Q: What does a mean-field microkinetic model on r²SCAN+rVV10//rev-vdW-DF2 (worse than guessing on published processes) give for thermal ALD of Cu on Cu(111) from Cu(hfac)(cod), then CH3CH2I, then H2 (doses: 10 Pa for 2 s then 100 Pa for 10 s then 100 Pa for 10 s, with 5 s purges, cod: 1,5-cyclooctadiene, hfac: hexafluoroacetylacetonate) (remark: this model missed its lab check; the precursor already loosens a ligand as it lands; the model has no sink for the precursor's carbon, so any that stays limits growth; self-limited growth, with solid C favoured; growth that counts as self-limited may still rise with the dose)?
A: The net Cu deposition per ALD cycle at 300 °C is 1.8 atoms/nm².